Computed values

## Ca5Se4S in Immm
r2SCAN+rVV10 results
ΔE_f: -2.36 eV per atom

## Cu2ZnSnTe2Se2 in C2
r2SCAN + SOC results
remark: The undoped crystal's own electrons and holes change the coefficient by 10 μV/K or more up to 10¹⁹ per cm³ at 300 K, up to 10²⁰ at 600 K and up to 10²⁰ at 900 K, and the second set's often at heavier doping and lower temperature too. Those values, of which some even have their sign reversed, hang on the gap, and on giving electrons and holes the same relaxation time. r2SCAN usually makes a gap too narrow. HSE06 gives these bands a gap of 0.50 eV
intrinsic thermopower along the third most conductive direction at 300 K: -109 μV K⁻¹
intrinsic thermopower along the third most conductive direction at 600 K: -62 μV K⁻¹
intrinsic thermopower along the third most conductive direction at 900 K: -20 μV K⁻¹

## MnP4 in Cc
HSE06 + SOC results
intrinsic charge-carrier density (n_i, 900 K): 1.3e+16 cm⁻³

## Sr3Al2WO9 in P-3m1, conduction electrons
r2SCAN + SOC results
thermoelectric power (TEP) at 300 K with doping of 1e+18 per cubic centimetre: -552 μV K⁻¹
thermoelectric power (TEP) at 300 K with doping of 1e+19 per cubic centimetre: -358 μV K⁻¹
thermoelectric power (TEP) at 300 K with doping of 1e+20 per cubic centimetre: -194 μV K⁻¹
thermoelectric power (TEP) at 300 K with doping of 1e+21 per cubic centimetre: -126 μV K⁻¹